Formula	Case	Theory	Remark	Adsorption energy (negative if bound) [eV]
Ru(acac)2(CO)2 adsorbed on Ru(10-15) precovered with 1.2 acac per nm²	1.69 nm² cell, acac: acetylacetonate	r²SCAN+rVV10//rev-vdW-DF2	the same calculation in rev-vdW-DF2 missed its lab check on clean surfaces	-3.86
NH3_ad on the iridium (111) facet already bearing Cp ligands at a surface density of 1.9 nm⁻²	surface cell area 1.61 nm²	RPBE//rev-vdW-DF2	the same calculation in rev-vdW-DF2 missed its lab check on clean surfaces; the layer has a lower arrangement that the search missed	-0.30
Ti(NMe2)4 adsorbed on bare Pd(111)	coverage 0.95 per nm², intact	vdW-DF2	the same calculation in r2SCAN+rVV10 missed its lab check	-1.42
pyridine adsorbed on β-Si3N4(0001) with 6.0 Si-H and 6.0 NH per nm²	coverage 0.67 per nm², intact	ωB97M-V//r²SCAN+rVV10	not checked against measurements	-0.55